DFT results

Crystal  Case  Method  Remark  r_min(Ge–Mo) measured from the solute [Å]  r_min(Ge–Ta) measured from the solute [Å]  net Bader charge of the Ge solute [e]  Volume of the Voronoi polyhedron around the Ge solute [Å^3]
Ge at the coincidence interface of Mo(110) with bcc Ta(110)  most stable site, one solute atom per 0.63 nm², matched at 9:8 surface cells, rotated by 19.5°, Ta strained by 1.1% and 1.1%  DFT (r2SCAN)  an idealized interface, with no sites tried inside the Ta; an atom of the conductor has entered the other material  2.58  2.63  -1.03  15.4